First-principles data

interstitial C at an asymmetric Σ33 GB in bcc Mo, 33.6° (-2 -13 5)/(-3 -3 2), site ranked 2 of 76 by stability with a machine-learned interatomic potential (1 = most stable), 0.72 solute atoms/nm² / DFT (r2SCAN) (remark: not checked against measurements) / segregation energy E_seg, referenced to the lowest-energy site in bulk Mo (negative means segregation is favorable): -2.16 eV